Computed values

[r2SCAN] Ti6MnGa2 [P-62m]: net magnetic moment μ = 0.00 Bohr magnetons per atom
[r2SCAN] CsFeOsO6 [P312], 189Os Mössbauer spectrum: δ(Os) relative to the ¹⁸⁹Ir source = -2.60 mm/s
[r²SCAN+rVV10] Ca2As [I4/mmm]: reflectance trough wavelength = 590 nm, reflectance R(λ_dip) = 24 %
[r²SCAN+rVV10] C12H8BrCuN2 [P-1]: electron DOS effective mass = 8.4 m_e, effective density of states at the conduction band edge at 300 K = 6.1e+20 cm^-3, energy offset of the second conduction band from the first = 0.00 eV, hole mass = 7.6 m_e, valence band DOS mass = 7.0 m_e, valence-band effective DOS at 300 K = 4.6e+20 cm^-3